Task: estimate the r²SCAN result for GaKSe2 (C2/c, no. 15).
Answer: average volume per atom 28.6 Å³ per atom

Task: estimate the r²SCAN+U result for Ta2Mn2Cu3O12 (Pn-3, no. 201).
Answer: maximum atomic magnetic moment μ_max 2.58 μ_B, magnetization 0.18 T and energy change from FM to the most stable non-FM ordering -69.3 meV per magnetic atom

Task: estimate the r²SCAN result for the TlPt4Rh2Mg5(110) surface (P4/mmm, no. 123) (remark: on (110), S nearest to Rh, H to Pt).
Answer: H2S dissociation barrier relative to the adsorbed molecule at the r2SCAN level 0.04 eV and r2SCAN TS energy for H2S dissociation relative to the gas-phase molecule and clean surface -0.8 eV

Q: What does r²SCAN give for IrMnHf2 (Fm-3m, no. 225)?
A: The formation energy is -0.61 eV atom⁻¹.

Q: What does r²SCAN give for CrAl2Bi8Si9O36 (Pm, no. 6)?
A: The average volume per atom is 14.1 Å³ per atom.

Task: estimate the r²SCAN+U+rVV10 result for V6RuZnCu5O23 (P2_1, no. 4).
Answer: D_calc 4.64 g/cm3 and energy above the lowest-energy combination of other phases 117 meV/atom

Q: What does r²SCAN+rVV10 give for HfMg (P-6m2, no. 187)?
A: The theoretical bandgap energy is 0.00 eV.

Task: estimate the r²SCAN result for Ti3Ca2O8 (C2/m, no. 12).
Answer: bulk modulus 141 GPa

Task: estimate the derived from HSE06, and from the study of a defect (r²SCAN+rVV10, against HSE06's band edges) result for a Sn_Sb center in MgSb2S4 (Pnma, no. 62).
Answer: depth of the dopant acceptor level from the nearest band edge 0.74 eV

Q: What does GGA-PBEsol give for the ReTi2N4(100) surface (P4/nmm, no. 129)?
A: The surface energy per unit area is 1.30 J m-2.

Q: What does r²SCAN give for Co4Zr3Ge4 (Immm, no. 71)?
A: The bulk modulus is 155 GPa.

As measured, OsSi2 (orthorhombic, Cmce) has a band gap of 1.4 eV.
Task: estimate the r²SCAN result for OsSi2 (C2/m, no. 12).
Answer: theoretical bandgap energy 0.00 eV